Simulation summary

| crystal | symmetry | case | method | result |
|---|---|---|---|---|
| K2Mg3S4 | P2/c | - | r²SCAN+rVV10 | energy above the convex hull 20 meV/atom; atomisation energy per atom 3.76 eV per atom; ρ 2.08 g/cm^3 |
| La12Ru6Bi | Im-3 | - | r²SCAN | lanthanum 5d occupation number per atom 2.1; La 5d-band center vs. EF (occupied states) -1.67 eV; lanthanum 4f occupation number per atom 0.2; La 4f-band center vs. EF (occupied states) -1.44 eV; ruthenium 4d occupation number per atom 7.4; Ru 4d-band center vs. EF (occupied states) -1.93 eV |
| SrIr4Zn8 | I4/mmm | - | r²SCAN | σ_abs/V for a small spherical nanoparticle in water at λ = 400–700 nm 24 μm²/μm³; σ_abs/V for a small spherical nanoparticle in water at λ = 700–1350 nm 6.3 μm²/μm³ |
| LiPaBr6 | C2 | - | r²SCAN+rVV10 shifted to the HSE06 gap | principal refractive index at 589 nm (4° from a) 2.03; refractive index n along [010] at λ = 589 nm 2.05; principal refractive index at 589 nm (axis nearly normal to the ab plane) 2.06 |
| Bi4MnTe7 | C2/m | - | r²SCAN+rVV10 shifted to the HSE06 gap | refractive index extrapolated to infinite wavelength 4.53; electronic contribution to the dielectric constant 20.5; real part of the complex refractive index at 589 nm 5.63; double refraction at long wavelengths 0.607; birefringence at 589 nm 0.396; optical absorption edge at 1 μm⁻¹ (direct transitions only) 1.32 eV |
| Sc6MgRu5 | Immm | ruthenium-99 Mössbauer spectra | r²SCAN | average isomer shift relative to Ru metal -0.10 mm/s |
| Mg2Ni3Ga | P6_3/mmc | - | r²SCAN | L* value 81; CIE 1976 a* coordinate 2; CIELAB b* 12; C* 12 |
| La3In2Al | P-3m1 | - | r²SCAN | modulus of rigidity (G) 24.9 GPa; Young modulus 64.3 GPa; negative ratio of transverse to axial strain 0.29; ρ 6.22 g/cm^3; bulk modulus under hydrostatic loading 51.8 GPa; universal anisotropy 2.9 |